Calculated properties

| Compound | Case | Method | Remark | Result |
|---|---|---|---|---|
| decomposition of surface-bound CH$_3$CH$_2$OH to surface-bound CH$_3$CHOH and H on Mo(110) with 10.7 coadsorbed F atoms per nm² | 1.12 nm² surface supercell | r²SCAN+rVV10//rev-vdW-DF2 | the same calculation in rev-vdW-DF2 missed its lab check on clean surfaces' barriers; the layer rearranges into a higher form than its reference, and a lower one may exist; the layer has a lower arrangement that the search missed; the barrier may be too high, as the path starts above the reactants' lowest state | reverse activation barrier from the separately adsorbed products 1.09 eV |
| reaction CCHC* → CHC* + C* on Ru(0001) precovered with 3.9 CN per nm² | 1.02 nm² surface supercell | r²SCAN+rVV10//rev-vdW-DF2 | the same calculation in rev-vdW-DF2 missed its lab check on clean surfaces' barriers | reverse activation barrier from the separately adsorbed products 1.01 eV; energy of the transition state less that on the clean surface, both relative to the gas 0.83 eV |